- Ru (Fm-3m), in compression along [110], other stresses relaxed: r2SCAN (remark: past the first instability in r2SCAN) transverse strain (along [001], at 8% compressive strain) 4.2 %, transverse strain (along [001], at 10% compressive strain) 5.6 %, transverse strain (along [001], at 12% compressive strain) 7.0 %, transverse strain (along [001], at 14% compressive strain) 8.8 %, transverse strain (along [001], at 14.7% compressive strain) 10.2 %, transverse strain (along [001], at 15.4% compressive strain) 11.4 %
- zirconium orthosilicate (ZrSiO4) (#141), fluorine–vacancy complex (F_O–V_O), charge 0, spin 1/2, about Cs symmetry, nucleus: F with 2 Zr at 2.09 to 2.28 Å and 1 Si at 2.33 Å, part of the defect, 2.33 Å from the atom with the most spin: HSE06 (remark: this charge is never the stable one; in a test radical the isotropic part was over 25% off the all-electron value) principal ¹⁹F hyperfine value (smallest in size) 346 MHz, principal ¹⁹F hyperfine value (middle in size) 347 MHz, principal ¹⁹F hyperfine value (largest in size) 485 MHz, core-polarization part of the isotropic ¹⁹F hyperfine coupling -22.8 MHz